With DFT-r2SCAN, we obtain for Li2MgTi3Sb2Te3 [P63mc] an average volume per atom of 24.9 Å^3/atom. Calculations on orthorhombic manganese silicide MnSi2 [Fddd, No. 70] with r2SCAN+rVV10 yield an average volume per atom of 11.6 Å^3/atom. With r2SCAN+rVV10, we obtain for triclinic scandium selenide Sc3Se5 [P-1, No. 2] a formation enthalpy of -1.78 eV/atom. With r2SCAN+rVV10, we obtain for the (111) surface of Co2FeSi [Fm-3m] a workfunction of 4.08 eV. With DFT-r2SCAN, we obtain for triclinic copper ruthenium oxide Cu2Ru2O5 [P1, No. 1] an average volume per atom of 10.7 Å^3/atom. With DFT-r2SCAN, we obtain for Ba3ScRhBi4 [P212121] a total magnetic moment per atom of 0.00 μB per atom. With r2SCAN+rVV10, we obtain for monoclinic AlSn2Se5F [P2_1/c, No. 14] a formation enthalpy of -1.01 eV/atom. With DFT-r2SCAN, we obtain for orthorhombic calcium indium oxide CaIn2O2 [Ibam, No. 72] a D_calc of 5.15 g/cm^3, an E_hull (compound itself excluded from the hull) of 249 meV atom⁻¹, an E_coh of 4.18 eV/atom and a D(EF) of 0.10 per eV per atom. As measured, FeO (cubic, Fm-3m) has a density of 5700 kg/m³ (298 K). With r2SCAN+U, we obtain for monoclinic iron oxide FeO [P2, No. 3] a D_calc of 5.79 g/cm^3 and an E_hull (compound itself excluded from the hull) of 19 meV atom⁻¹. Calculations on orthorhombic intermetallic HfMnSn2 [Pnnm, No. 58] with DFT-r2SCAN yield a D_calc of 9.60 g/cm^3, an E_hull (compound itself excluded from the hull) of 32 meV atom⁻¹, an E_coh of 4.22 eV/atom and a D(EF) of 0.45 per eV per atom. With DFT-r2SCAN, we obtain for Ag2GaAlO4 [Pnnm] a D_calc of 6.80 g/cm^3, an E_hull (compound itself excluded from the hull) of 7 meV atom⁻¹ and an E_coh of 4.74 eV/atom. With r2SCAN+rVV10, we obtain for Cu3AsP [Cmcm] a formation enthalpy of 0.00 eV/atom.